Within LDA, neutral interstitial nitrogen in orthorhombic RhIrO4 (space group Cmmm) (24-atom supercell, elemental reference states) is found to have an E_f of 2.93 eV. The neutral silicon vacancy in orthorhombic ordered Sn0.5Si0.5O2 (space group Cmmm) (biaxially strained by +1.5% in the (010) plane (tetragonal {110}), cell of 24 atoms, relative to the elemental phases) was studied in GGA-PBEsol, where its E_f equals 13.01 eV. Within r²SCAN, a neutral Li-on-As antisite in LiMnAs (space group P4/nmm) (24-atom cell, from the pure elements) (remark: doubtful: it includes the strain energy of another functional's geometry) is found to have an E_f of 4.37 eV. Within r²SCAN, the neutral zirconium vacancy in orthorhombic zirconium silicon sulfide (space group Cmme) (+1.6% biaxial (110) strain, 24-atom supercell, elemental reference states) (remark: doubtful: it includes the strain energy of another functional's geometry) is found to have an E_f of 4.84 eV.